Calculated properties

Cs2RbK(TeO3)2 [P-3m1] by r2SCAN -> cell volume per atom 23.6 Å^3/atom
InCuBa₄S₆ [P2₁/c, no. 14] by r2SCAN+rVV10 -> mean atoms-in-molecules (AIM) charge on Ba 1.47 e, mean atoms-in-molecules (AIM) charge on Cu 0.40 e, mean atoms-in-molecules (AIM) charge on In 1.23 e, mean atoms-in-molecules (AIM) charge on S -1.25 e